BaCF (C2/m), +4.5% shear strain between [100] and [010] by r²SCAN -> energy relative to the unstrained cell 2.903 meV/atom, shear stress 0.948 GPa
MgSc2N (P63/mmc), -1.5% biaxial strain in the (0001) plane by MACE-MPA-0 (machine-learned potential) -> energy relative to the unstrained cell 5.041 meV/atom, mean in-plane stress, positive in tension -3.049 GPa
Sn2PbSe3 (Immm), (001)-plane biaxial strain: +1.5% by optPBE-vdW -> energy relative to the unstrained cell 3.170 meV/atom, mean in-plane stress, positive in tension 1.191 GPa
ordered Hf1.5Ti0.5CS (P-3m1), (0001)-plane biaxial strain: -1.2% by PET-OMAD-S (machine-learned potential) -> energy relative to the unstrained cell 4.336 meV/atom, mean in-plane stress, positive in tension -4.200 GPa
VMoCr2N4 (P-6m2), -2.25% (0001) biaxial strain, out-of-plane dimension fixed by MACE-MPA-0 (machine-learned potential) -> energy relative to the unstrained cell 20.51 meV/atom, mean in-plane stress, positive in tension -17.52 GPa
Y2ScAlO6 (R-3), +1.6% uniaxial strain along [0001], other dimensions held by LDA -> energy relative to the unstrained cell 2.256 meV/atom, uniaxial stress, positive in tension 4.081 GPa
AgK5O2Se (P4/mmm), uniaxial strain ∥ [001]: +1% by PET-OMat-S+D3(BJ) (machine-learned potential) -> energy relative to the unstrained cell 0.473 meV/atom, uniaxial stress, positive in tension 0.522 GPa
MnFe3Co3 (Fmm2), -1.2% uniaxial strain along [010] by MEAM (force field) -> energy relative to the unstrained cell 0.916 meV/atom, uniaxial stress, positive in tension -2.083 GPa
Ca2Ni6Cu3Ag (Imm2), -0.75% uniaxial strain along [001] by MACE-MPA-0 (machine-learned potential) -> energy relative to the unstrained cell 0.335 meV/atom, uniaxial stress, positive in tension -0.968 GPa
magnesium phosphide (Mg3P2) (C2/m), (001)-plane biaxial strain: -1.6% by r²SCAN -> energy relative to the unstrained cell 4.494 meV/atom, mean in-plane stress, positive in tension -2.306 GPa
B2 MnPd (Pm-3m), -1.2% biaxial strain in the (001) plane by PET-OMat-S (machine-learned potential) (remark: not the ground state) -> energy relative to the unstrained cell -0.513 meV/atom, mean in-plane stress, positive in tension 0.338 GPa
InRbI4O12 (C2), +1% (001) biaxial strain, out-of-plane dimension fixed by PBEsol -> energy relative to the unstrained cell 0.217 meV/atom, mean in-plane stress, positive in tension 0.518 GPa
ordered Cd2PdGa0.5Al0.5 (P-6m2), (0001)-plane biaxial strain: +2.4% by SevenNet-l3i5 (machine-learned potential) -> energy relative to the unstrained cell 9.722 meV/atom, mean in-plane stress, positive in tension 3.333 GPa
ZnBa3Se4 (R-3c), uniaxially strained by +1.6% along [0001], zero transverse strain by SevenNet-0+D3(BJ) (machine-learned potential) -> energy relative to the unstrained cell 1.405 meV/atom, uniaxial stress, positive in tension 0.829 GPa
scandium phosphide (ScP) (P-6m2), uniaxial strain ∥ [11-20]: -3% by CHGNet 0.3.0 (machine-learned potential) -> energy relative to the unstrained cell 4.817 meV/atom, uniaxial stress, positive in tension -2.425 GPa
C12H8O4S4 (C222_1), (001)-plane biaxial strain: +1.2% by SevenNet-l3i5+D3(BJ) (machine-learned potential) -> energy relative to the unstrained cell 0.475 meV/atom, mean in-plane stress, positive in tension 0.538 GPa
Pd5Ag (C2/m), +2% biaxial strain in the (001) plane by PET-OMat-S (machine-learned potential) -> energy relative to the unstrained cell 8.844 meV/atom, mean in-plane stress, positive in tension 4.240 GPa
PdTiGe (Pnma), uniaxial strain ∥ [001]: +1% by PBEsol -> energy relative to the unstrained cell 1.033 meV/atom, uniaxial stress, positive in tension 2.196 GPa
Al12WTa3 (Immm), (001)-plane biaxial strain: +1% by SevenNet-l3i5 (machine-learned potential) -> energy relative to the unstrained cell 2.131 meV/atom, mean in-plane stress, positive in tension 2.126 GPa
HfO2 (P42/nmc), +3% shear strain between [001] and [110] by r²SCAN -> energy relative to the unstrained cell 0.668 meV/atom, shear stress 0.654 GPa
CaPS3 (R-3), uniaxial strain ∥ [1-100]: +3% by PET-OMat-S+D3(BJ) (machine-learned potential) -> energy relative to the unstrained cell 3.412 meV/atom, uniaxial stress, positive in tension 1.614 GPa
diiron silicide (Fe2Si) (P-3m1), (0001)-plane biaxial strain: +0.5% by PBEsol -> energy relative to the unstrained cell 0.822 meV/atom, mean in-plane stress, positive in tension 2.710 GPa
NiIr8 (I4/mmm), uniaxial strain ∥ [100]: -1.5% by PET-OMat-S (machine-learned potential) -> energy relative to the unstrained cell 4.990 meV/atom, uniaxial stress, positive in tension -7.727 GPa
In3B2SbAs4 (Imm2), uniaxial strain ∥ [100]: -2.4% by r²SCAN (remark: doubtful) -> energy relative to the unstrained cell 2.412 meV/atom
Co7Pt (Fm-3m), +1% biaxial strain in the (001) plane by r²SCAN (remark: doubtful) -> energy relative to the unstrained cell 1.278 meV/atom
ordered Mg0.4Hg0.6Te (I-4m2), (001)-plane biaxial strain: +0.8% by SevenNet-0 (machine-learned potential) -> energy relative to the unstrained cell 0.455 meV/atom, mean in-plane stress, positive in tension 0.249 GPa
CuSrTeO6 (P-31c), +2.4% (0001) biaxial strain, out-of-plane dimension fixed by PET-OMat-S (machine-learned potential) -> energy relative to the unstrained cell 12.44 meV/atom, mean in-plane stress, positive in tension 5.524 GPa
Be2BO3H (R-3c), (0001)-plane biaxial strain: +3% by PBEsol (remark: doubtful: two programs disagree under PBEsol) -> energy relative to the unstrained cell 20.32 meV/atom
PdAg2O2 (Immm), +2% (010) biaxial strain, out-of-plane dimension fixed by r²SCAN -> energy relative to the unstrained cell 6.159 meV/atom, mean in-plane stress, positive in tension 3.725 GPa
NiPtSr2O6 (R-3), (11-20)-plane biaxial strain: -1% by SevenNet-l3i5 (machine-learned potential) -> energy relative to the unstrained cell 1.141 meV/atom, mean in-plane stress, positive in tension -1.449 GPa
cubic titanium trialuminide, (001)-plane biaxial strain: -0.75% by EAM (force field) -> energy relative to the unstrained cell 1.046 meV/atom, mean in-plane stress, positive in tension -1.371 GPa
ZrVN2 (P3m1), +1% biaxial strain in the (0001) plane by MACE-MPA-0 (machine-learned potential) -> energy relative to the unstrained cell 2.274 meV/atom, mean in-plane stress, positive in tension 3.477 GPa